PBEsol gives the band of the bend of CH bonded to two C and Ru (the 3rd highest in wavenumber of 3 such; 5 modes per cell) at the reacting site before the step O-Ru(EtCp)* + N2H4 → O-Ru(NHNH2)* + EtCpH (earlier: Ru(EtCp)(dmpd) binds at O-H and loses dmpd as Hdmpd; dmpd = 2,4-dimethylpentadienyl) on α-cristobalite SiO2(101) with 4.9 single silanols per nm² (1.6 nm² cell) (remark: not checked against measurements; another conformer than in r2SCAN+rVV10; rough, from few k-points) an IIR per cell (in-plane, x + y) of 170 km/mol.

rev-vdW-DF2 gives the band of the Si-N stretch of NH2 bonded to Hf and Si (one mode per cell) at the reacting site after the step N-Hf(NH2)(NMe2)2* + NH3 → N-Hf(NH2)2(NMe2)* + HNMe2 (earlier: Hf(NMe2)4 binds at N-H and loses NMe2 as HNMe2, then NH3 replaces the grafted group's NMe2 with NH2, releasing HNMe2) on β-Si3N4(0001) with 6.0 NH2 and 6.0 NH per nm² (1.5 nm² cell) (remark: not checked against measurements; the product may have lower forms) an absolute IR intensity A per cell (E-field perpendicular to the surface) of 39 km/mol.

rev-vdW-DF2 predicts that the band of the N-C stretch of CH3 bonded to N (mixed with the C-C stretch of CH3 bonded to C; the lower in wavenumber of 2 such; 3 modes per cell) at the reacting site after the step Ge-H* + Hf(NEtMe)4 → Ge-Hf(NEtMe)3* + HNEtMe on H/Ge(100)-(2×1) at 1 ML coverage (one H on each dimerized Ge) (cell area 1.3 nm²) (remark: not checked against measurements; the product may have lower forms) has an absolute IR intensity A per cell (E-field perpendicular to the surface) of 15 km/mol.

PBEsol gives the band of the bend of OH bonded to Al (one mode per cell) at the reacting site before the step O-H* + SiMe3(NMe2) → O-SiMe3* + HNMe2 on hydroxylated (1-102) surface of α-Al2O3 at OH coverages of 4.1 nm⁻² (terminal) and 4.1 nm⁻² (bridging) (cell area 1.2 nm²) (remark: not checked against measurements) an absolute IR intensity A per cell (E-field perpendicular to the surface) of 14 km/mol.